| compound | space group | system | theory | electron work function [eV] |
|---|---|---|---|---|
| orthorhombic CsNaPd$_{4}$P$_{4}$ | #26 | (100) surface | r²SCAN | 0.64 |
| orthorhombic NbPtSi | #62 | (210) surface | r²SCAN | 4.66 |
| rhombohedral NbAsSeS | #166 | (0001) surface | r²SCAN | 5.88 |
| B2 LaMg | #221 | (210) surface | GGA-PBE | 3.04 |
| CsPt2Zn2 | I4/mmm | (101) surface | r2SCAN+rVV10 | 3.82 |
| CsPt2Sn | R-3m | (0001) surface | GGA-PBE | 1.81 |
| trigonal Ni$_{9}$S$_{10}$ | #164 | (0001) surface, spin polarization neglected | GGA-PBE | 5.63 |
| cubic PdAsSe | #198 | (100) surface | r²SCAN | 5.04 |
| orthorhombic TiRhAs | #62 | (111) surface | r²SCAN | 4.20 |
| orthorhombic La$_{4}$NiN | #63 | (001) surface, spin polarization neglected | r²SCAN | 2.65 |
| cubic ZrNi$_{2}$As | #225 | (100) surface, spin polarization neglected | GGA-PBE | 3.93 |
| rhombohedral Rb$_{2}$Pd$_{2}$Pt | #166 | (0001) surface | r²SCAN | 2.11 |
| tetragonal Th$_{3}$Sn$_{2}$ | #127 | (100) surface | GGA-PBE | 3.43 |
| WPt2 | P63/mmc | (0001) surface | r²SCAN | 4.53 |
| orthorhombic NbSnSb | #69 | (010) surface | r2SCAN+rVV10 | 4.80 |
| CsPtSb | P63/mmc | (11-20) surface | GGA-PBE | 2.67 |
| orthorhombic SrPt | #63 | (010) surface | r2SCAN+rVV10 | 2.68 |
| orthorhombic Ca$_{2}$Ru$_{2}$Al | #71 | (001) surface | r²SCAN | 1.85 |
| orthorhombic LaThN$_{2}$ | #59 | (010) surface | r²SCAN | 2.10 |
| orthorhombic TiS$_{2}$ (titanium(IV) sulfide) | #71 | (013) surface | GGA-PBE | 5.38 |
| orthorhombic ErPt | #63 | (010) surface | r²SCAN | 3.14 |
| tetragonal Ac$_{2}$OsSiAs | #129 | (001) surface | r²SCAN | 2.20 |
| AcAuH2 | Fm-3m | (311) surface | r2SCAN+rVV10 | 3.18 |
| cubic CaAuSn | #216 | (100) surface | r²SCAN | 3.82 |
| orthorhombic LaPd$_{2}$Si | #62 | (011) surface | r²SCAN | 2.33 |
| orthorhombic YbPtGe | #62 | (101) surface | r2SCAN+rVV10 | 3.22 |
| tetragonal CsPt$_{2}$P$_{2}$ | #139 | (103) surface | GGA-PBE | 3.76 |
| orthorhombic LaRe$_{4}$Si$_{2}$ | #65 | (010) surface, terminated at a different atomic plane | GGA-PBE | 2.20 |
| orthorhombic RbNaPd$_{4}$P$_{4}$ | #38 | (100) surface | r²SCAN | 1.83 |
| tetragonal LaNiBC | #129 | (001) surface, spin polarization neglected | r²SCAN | 2.00 |
| tetragonal WPt | #123 | (100) surface | GGA-PBE | 4.79 |
| hexagonal Zr$_{2}$GaC | #194 | (11-20) surface | r2SCAN+rVV10 | 3.03 |